Compound	System	Method	Remark	Result
amorphous SiO2 surface bearing 4.1 OH groups per nm²	reaction O-[C4H12NSi]* + Hf(NMe2)4 → O-Hf(NMe2)3* + [C4H12NSi]NMe2 (Hf(NMe2)4 = tetrakis(dimethylamido)hafnium) at a full inhibitor layer of bis(dimethylamino)dimethylsilane (bound by SiMe2(NMe2)2 + H* → SiC4H12N* + C2H7N; 2.1 per nm²), less one molecule per cell,, 1.45 nm² cell	ωB97M-V//r2SCAN+rVV10	not checked against measurements; one patch of a glass that a learned potential made; the reference layer relaxed to a lower form; the slab has a lower form	transition-state energy relative to the separated reactants 0.51 eV; activation barrier from the adsorbed state 1.39 eV; ΔE_rxn (separated reactants → adsorbed products) -1.14 eV; ΔE_rxn (separated reactants → separated products) -0.45 eV
bare W(110) slab	reaction HfCp(NMe2)3 → C11H22HfN3* + H* (by C-H scission; HfCp(NMe2)3 = (cyclopentadienyl)tris(dimethylamido)hafnium) at a full inhibitor layer of acetylacetone (enol) (bound by Hacac → C5H7O2* + ½ H2; 2.7 per nm²), 1.48 nm² cell	rev-vdW-DF2//r2SCAN+rVV10	not checked against measurements	transition-state energy relative to the separated reactants 1.72 eV; activation barrier from the adsorbed state 2.41 eV; shift of the transition-state energy by the inhibitor, inhibited less uninhibited surface, each at its best site 4.39 eV
bare Ru(0001) slab	reaction Ru(tmm)(CO)3 → C7H5O3Ru* + H* (by C-H scission; Ru(tmm)(CO)3 = tricarbonyl(trimethylenemethane)ruthenium) at a full inhibitor layer of 1,3-dimethylimidazol-2-ylidene (bound by IMe → C5H7N2* + ½ H2; 3.8 per nm²), less one molecule per cell,, 1.57 nm² cell	rev-vdW-DF2//r2SCAN+rVV10	not checked against measurements; the top may be a constrained point on the way into the layer	transition-state energy relative to the separated reactants 0.31 eV; shift of the transition-state energy by the inhibitor, inhibited less uninhibited surface, each at its best site 3.35 eV
amorphous Si3N4, surface groups: 4.3 NH2/nm² + 4.3 NH/nm²	reaction Mo(CO)6 → MoC6O6(NH2)* (in which the surface's Si-N bond parts, with what it took from the surface in brackets) at a full inhibitor layer of benzenethiol (bound by PhSH + NH2* → C6H5S* + NH3; 3.4 per nm²), 1.16 nm² cell	ωB97M-V//r2SCAN+rVV10	not checked against measurements; its edge-sharing tetrahedra may be unusually reactive; one patch of a glass that a learned potential made; the slab has a lower form	transition-state energy relative to the separated reactants 2.67 eV; activation barrier from the adsorbed state 3.21 eV; shift of the transition-state energy by the inhibitor, inhibited less uninhibited surface, each at its best site 1.50 eV; ΔE_rxn (separated reactants → adsorbed products) 0.98 eV
amorphous phase of ZrO2	reaction Zr-O + NH3 → Zr-NH2 + H-O of one molecule with one Zr-O bond, mean over 2 typical bonds	r2SCAN on r2SCAN+rVV10 geometries	barely checked against measurements; a learned potential made the glass; probably about 0.2 eV too low, to judge by coupled cluster on molecules; the search is unsure in glasses with a metal; the molecule may have easier ways to react; at some sites the attacked bond doesn't fully break; at some sites it includes a lasting rearrangement of the glass	ΔE‡ (relative to the separated gas molecule and glass) 3.01 eV
amorphous Al2O3 surface bearing 7.2 OH groups per nm²	reaction MoCl5 → MoCl4* + Cl* at a full inhibitor layer of butylphosphonic acid (bound by BuPO3H2 + OH* → PC4H10O3* + H2O; 5.4 per nm²), 1.11 nm² cell	optB88-vdW//r2SCAN+rVV10	not checked against measurements; from a constrained structure, not a true saddle; one patch of a glass that a learned potential made; the reference layer relaxed to a lower form; the slab has a lower form	transition-state energy relative to the separated reactants 9.20 eV; activation barrier from the adsorbed state 9.89 eV; shift of the transition-state energy by the inhibitor, inhibited less uninhibited surface, each at its best site 10.78 eV
borophosphosilicate glass (BPSG) with 3 B and 2 P atoms per 14 Si atoms (Si28B6P4O75 cell)	reaction B-O + NH3 → B-NH2 + H-O of one molecule with one B-O bond, at one 1.37 Å bond picked for a low transition state, with the attacked B bonded to 3 O, and the leaving O to 1 B and 1 Si at an angle of 144° to the bond	r2SCAN on r2SCAN+rVV10 geometries	barely checked against measurements; the glass is a bond-switching model; other bonds change too; probably about 0.2 eV too low, to judge by coupled cluster on molecules; the highest of 3 saddles	ΔE‡ (relative to the separated gas molecule and glass) 0.64 eV; activation energy relative to the molecule's lowest-energy state next to the bond 0.90 eV
bare Cu(111) slab	reaction Hf(NMe2)4 → C8H23HfN4* + H* (by C-H scission; Hf(NMe2)4 = tetrakis(dimethylamido)hafnium) at a full inhibitor layer of butylamine (bound by BuNH2 → C4H10N* + ½ H2; 6.1 per nm²), 1.48 nm² cell	rev-vdW-DF2//r2SCAN+rVV10	not checked against measurements; a surface atom is drawn up, over an unknown barrier; from a constrained structure, not a true saddle	transition-state energy relative to the separated reactants 4.04 eV; activation barrier from the adsorbed state 4.45 eV
amorphous HfO2 surface bearing 6.7 OH groups per nm²	reaction O-[C3H7Cl2Si]* + Hf(NMe2)4 → O-Hf(NMe2)3* + [C3H7Cl2Si]NMe2* (Hf(NMe2)4 = tetrakis(dimethylamido)hafnium) at a full inhibitor layer of trichloro(propyl)silane (bound by Si(nPr)Cl3 + H* → SiC3H7Cl2* + HCl; 2.5 per nm²), less one molecule per cell,, 1.19 nm² cell	ωB97M-V//r2SCAN+rVV10	not checked against measurements; a higher saddle may lie on the way; an unconfirmed saddle; one patch of a glass that a learned potential made	transition-state energy relative to the separated reactants -0.44 eV; activation barrier from the adsorbed state 0.68 eV
bare Mo(110) slab	reaction [C5H4N]* + Ru(EtCp)2 → EtCp* + [C5H4N]Ru(EtCp)* (Ru(EtCp)2 = bis(ethylcyclopentadienyl)ruthenium) at a full inhibitor layer of pyridine (bound by pyridine → C5H4N* + ½ H2; 4.6 per nm²), 1.54 nm² cell	r2SCAN+rVV10	not checked against measurements; from a constrained structure, not a true saddle	transition-state energy relative to the separated reactants 5.54 eV; activation barrier from the adsorbed state 6.32 eV